Computed values

Compound & Space group & Case & Method & Remark & Result \\
\hline
MoP (molybdenum phosphide) & P-6m2, no. 187 & O hopping between interstitial positions & r²SCAN+rVV10 on rescaled r²SCAN geometries & not checked against measurements & diffusion barrier in the (001) plane without zero-point correction 2.38 eV; ZPE-corrected (001) in-plane migration barrier (ZPE from r2SCAN) 2.37 eV \\
Zr & P6_3/mmc, no. 194 & C hopping between interstitial positions & r²SCAN+rVV10 on rescaled r²SCAN geometries & the same calculation in r2SCAN missed its lab check on diffusivities & diffusion barrier in the (001) plane without zero-point correction 2.26 eV; ZPE-corrected (001) in-plane migration barrier (ZPE from r2SCAN) 2.22 eV \\
NiSi (nickel silicide) & Pnma, no. 62 & P hopping between interstitial positions, host Si pushed off its site and replaced by P in the relaxed initial state & r2SCAN & not checked against measurements; the lowest interstitial has a host atom off its site, which may take a high barrier to reach; in the undisturbed crystal it would dissolve less, bind to vacancies much more strongly and perhaps move faster; reaching this path from the most stable site may cost more & diffusion barrier in the (001) plane without zero-point correction 1.85 eV; ZPE-corrected diffusion barrier in the (001) plane 1.84 eV \\
TiAlN2 (titanium aluminum nitride) & I4_1/amd, no. 141 & C hopping between interstitial positions, host N pushed off its site and replaced by C in the relaxed initial state & PBEsol on rescaled r²SCAN geometries & not checked against measurements; by separate channels that join only at a higher energy & diffusion barrier in the (001) plane without zero-point correction 1.99 eV; ZPE-corrected (001) in-plane migration barrier (ZPE from r2SCAN) 1.94 eV \\
Nb4N3 & I4/mmm & B migration by the interstitial mechanism, on the way B takes a site of N and pushes that atom out & r2SCAN & not checked against measurements; a lower path may have been missed & diffusion barrier in the (001) plane without zero-point correction 4.42 eV; ZPE-corrected diffusion barrier in the (001) plane 4.39 eV \\
TiTaN2 (titanium tantalum nitride) & I4_1/amd, no. 141 & F hopping between interstitial positions & r²SCAN+rVV10 on rescaled r²SCAN geometries & not checked against measurements; the real crystal is probably full of vacancies, unlike this ideal one & diffusion barrier in the (001) plane without zero-point correction 1.00 eV; ZPE-corrected (001) in-plane migration barrier (ZPE from r2SCAN) 1.00 eV \\
TaSi2 (tantalum silicide) & P6_222, no. 180 & N hopping between interstitial positions & PBEsol on rescaled r²SCAN geometries & not checked against measurements; a lower path may have been missed & diffusion barrier in the (001) plane without zero-point correction 0.75 eV; ZPE-corrected (001) in-plane migration barrier (ZPE from r2SCAN) 0.72 eV \\